DFT results

| formula | case | functional | remark | transition level above valence band of Si (+1/-1) [eV] |
|---|---|---|---|---|
| an O vacancy with added F near the interface of SiO2 on Si(001) (model 2) | 0.8 Å into the Si from interface 1 | TASK | one site in one model; the same calculation in HSE06 missed its lab check | 0.40 |
| interstitial H near the interface of HfSiO4 on Si(001) | 0.1 Å into the Si from interface 1, the upper (001) face of Si against HfSiO4, bonded to 1 O at charge +1, bonded to 1 Si at charge -1 | TASK | one site in one model; includes a wider rearrangement of the stack; not converged with the cell's size; its depth differs with its charge; the same calculation in HSE06 missed its lab check | 0.85 |